Calculated properties

[DFT (r2SCAN)] amorphous indium gallium zinc oxide with an atomic ratio of In:Ga:Zn = 5:1:6, O atom (bonded to 4 In; to 3 In without the defect; 3.47 Å from the defect) at an O vacancy with one H 3.7 Å away (charge -1; as H on metal; the missing O was bonded to 2 In and 2 Zn; the metals nearest to the vacant site are Zn at 1.8 Å, In at 2.0 Å, Zn at 2.3 Å, In at 2.7 Å and In at 3.4 Å) (remark: such values missed their lab check; a learned potential made the glass; it may ionize in a larger cell; metals trap two of the electrons, and in HSE06 such forms are almost never as stable as charge +1): ¹⁷O quadrupole coupling C_Q (eQV_zz/h) = 2.72 MHz, quadrupolar asymmetry parameter ηQ = 0.79
[RPBE] Zn diffusion along the coincidence interface of Ru(0001) with Si-terminated 3C-SiC(111), matched at 4:3 surface cells, rotated by 30°, SiC strained by 1.4% and 1.4% (remark: the same calculation in r2SCAN missed its lab check; an idealized interface): segregation energy referenced to the solute's lowest-energy site in bulk Ru (negative values favor segregation) = -0.71 eV
[DFT (r2SCAN)] amorphous indium gallium zinc oxide with an atomic ratio of In:Ga:Zn = 1:4:1, O atom (bonded to 1 In and 2 Ga; 2.95 Å from the defect) at an O vacancy (charge 0; the missing O was bonded to 3 Ga; nearest metals Ga at 1.2 Å, Ga at 1.7 Å, Ga at 3.0 Å, Zn at 3.1 Å and Ga at 3.5 Å) (remark: not checked against measurements; a learned potential made the glass; with the core hole its sign may differ): initial-state O 1s core-level shift (CLS) from the mean O binding energy in the defect-free film = -0.36 eV, ΔEB(O 1s, initial state) with respect to the same site in the defect-free cell = -0.08 eV
[r2SCAN with semicore states] amorphous indium gallium zinc oxide with an atomic ratio of In:Ga:Zn = 2:3:1, O atom (bonded to 2 In and 1 Ga at 1.84 to 2.15 Å), defect-free, quenched sample 7 (remark: such values missed their lab check; a learned potential made the glass): ¹⁷O quadrupole coupling C_Q (eQV_zz/h) = 5.03 MHz